Simulation summary

(2×2) phase of fcc-site O on Pt(111) at 1/4 ML coverage, O atom (in C8H10O2Ru; bonded to C; the lower in binding energy of 2 such) of the adsorbed product of the step Ru(dmbd)(CO)3 → Ru(dmbd)(CO)2* + CO* (dmbd = 2,3-dimethylbutadiene), adsorption density 0.94 nm⁻² by PBEsol ΔSCF on r2SCAN+rVV10 geometries (remark: not checked against measurements; the program warned about the relaxation's electronic state; the product may have lower forms) -> O 1s binding energy plus the adsorbate-free surface's work function, minus the 1s binding energy of O bonded to C in gas-phase Ru(dmbd)(CO)3 -2.24 eV
Al2O3(0001) (α phase, clean surface), C atom (bonded to H and 2 C; one of 4 alike) of intact adsorbed benzotriazole, adsorption density 0.73 nm⁻² by r2SCAN ΔSCF on r2SCAN+rVV10 geometries (remark: not checked against measurements; less sure, as electrons probably drifted into a level that the hole pulls down) -> core-level C 1s binding-energy shift (relative to C bonded to H and 2 C in gaseous benzotriazole, a mean over 4 such atoms) -0.40 eV, final-state (screening) part of the C 1s shift (relative to C bonded to H and 2 C in gaseous benzotriazole, a mean over 4 such atoms) -0.74 eV
aqueous [Sn(C2H8N2)(OH)]⁺, trigonal pyramidal, singlet, ligand bound by 2 amine N; ligand, in any protonation state: ethylenediamine by ωB97M-V/SMD//B3LYP-D4 with 12 explicit outer waters -> combined IAO charge of all outer-sphere H2O molecules 0.00 e
amorphous In-Ga-Zn-O (In:Ga:Zn = 2:1:2), In atom (bonded to 5 O; 3.66 Å from the defect) at interstitial H (charge +1; as a hydroxyl; nearest metals Ga at 2.4 Å, Zn at 2.4 Å, Ga at 2.9 Å, Zn at 3.0 Å and In at 3.3 Å) by LAK on r2SCAN geometries (remark: such values missed their lab check, which had only other elements; a learned potential made the glass) -> nuclear quadrupole interaction constant C_Q(¹¹⁵In) 124 MHz
amorphous oxide of Ga and Zn in the atomic ratio 1:5, O atom (bonded to 1 Ga and 3 Zn; 2.77 Å from the defect) at an O vacancy (charge 0; the missing O was bonded to 5 Zn; nearest metals Zn at 1.9 Å, Zn at 2.0 Å, Zn at 2.1 Å, Zn at 2.4 Å and Zn at 2.6 Å) by HSE06 on r2SCAN geometries (remark: such values missed their lab check; a learned potential made the glass) -> ¹⁷O quadrupole coupling C_Q (eQV_zz/h) -3.52 MHz
diamond (C), Ar in an interstitial position (Ar_i), uncharged by HSE06 (partly with r2SCAN force constants) + T-matrix (remark: not checked against measurements; from a small supercell, whose images affect the defect strongly) -> minimum resonant phonon-scattering frequency, sharp or broad, from the phase shifts δ(ω) 8.1 THz
α-quartz SiO2 [P3221], Tc substitutional on Si (Tc_Si), μ_tot(q = -1) = 4 μB, μ_tot(q = -2) = 3 μB by hybrid DFT (HSE06) -> ΔQ in the one-dimensional configuration coordinate diagram (-1/-2) 3.46 amu^½ Å, largest atomic displacement between the -1 and -2 charge states 0.39 Å
Si(100)-2×1 fully covered by Cl-Si-Si-Cl dimers, one impact of a neutral 25 eV Ne atom, impinging normally, impact parameters 1.91 Å (Si, 1.2 Å below the top) and 0.14 Å (Si, 2.5 Å below the top), slab 0 K, depth below the host's uppermost atom, negative if above by r2SCAN molecular dynamics (remark: one trajectory, not a mean) -> distance from the projectile to the nearest atom at 26.2 fs 2.27 Å, distance from the projectile to the nearest atom at 30.7 fs 1.79 Å, distance from the projectile to the nearest atom at 37.3 fs 1.22 Å, distance from the projectile to the nearest atom at 61.6 fs 2.49 Å, distance from the projectile to the nearest atom at 120.2 fs 2.51 Å, distance from the projectile to the nearest atom at 225.2 fs 2.89 Å